Calculations on CCo$_2$PaSi [Cmcm] with r2SCAN meta-GGA yield a Pa 6d electron count per atom (filled states) of 3.1, a Pa 5f electron count per atom (filled states) of 1.7, a DOS-weighted average of E − E$_F$ over occupied Pa 5f states of -1.49 eV, a Co 3d electron count per atom (filled states) of 7.8, a DOS-weighted average of E − E$_F$ over occupied Co 3d states of -2.24 eV and a Si 3p electron count per atom (filled states) of 2.8.

Calculations on Au$_2$Ca$_2$InMg$_3$ [Cm] with r2SCAN meta-GGA yield an average volume of calcium atoms by Bader partitioning of 15.6 Å^3, an average volume of magnesium atoms by Bader partitioning of 12.5 Å^3, an average volume of gold atoms by Bader partitioning of 43.3 Å^3 and an average volume of indium atoms by Bader partitioning of 34.4 Å^3.